Calculated properties

| Crystal | Symmetry | Case | Method | Remark | Result | expt. |
|---|---|---|---|---|---|---|
| β-Ga₂O₃ | C2/m, no. 12 | - | derived from G0W0@HSE06 | - | G₀W₀ quasiparticle gap opening relative to HSE06 1.23 eV | - |
| NaInSnO₄ | P4₁22, no. 91 | - | HSE06 | - | E_form -1.7 eV atom⁻¹ | - |
| K2Ba2SCl4 | Cmc21 | - | r2SCAN | - | E_form -2.5 eV atom⁻¹ | - |
| U₂IrZn₃ | Cmcm, no. 63 | - | r2SCAN | the magnetic order is undecided | net magnetization 0.3 μB/atom | - |
| ZrSbAs | P2/m | - | r²SCAN+rVV10 | - | calculated energy band gap 0.0 eV | - |
| B1 CdO | - | - | HSE06 | - | calculated energy band gap 0.9 eV | optical gap = 2.3 eV |
| Mg5Sn3Ge2P10 | Pna21 | - | r2SCAN | - | bulk modulus K 65 GPa | - |
| Ag2ZnSnS3 | P21 | - | r²SCAN+rVV10 | - | E_form -0.5 eV atom⁻¹ | - |
| TiTaN₃ | R3c, no. 161 | (112̄0) facet | r2SCAN | - | surface energy σ 1.7 J/m² | - |
| MgAl2O4 | I-42d | (101) surface | r2SCAN | - | surface energy σ 1.8 J/m² | MgAl2O4 (spinel, Fd-3m): mean surface energy = 1.8 J/m² (surface enthalpy, average over faces, derived indirectly, oxide melt solution calorimetry) |
| Na₂AgCoF₇ | C2/c, no. 15 | - | r²SCAN+U | - | maximum magnetic moment on an individual atom 3.09 μB; magnetization 0.00 T; energy of the lowest non-ferromagnetic order relative to the ferromagnetic state -38.6 meV per magnetic atom | - |
| CuNiF₈ | P2/c, no. 13 | - | r2SCAN | - | bulk modulus K 32 GPa | - |